TiAl [Cm] was studied in BEEF-vdW, where its average volume per atom equals 16 Å³ per atom.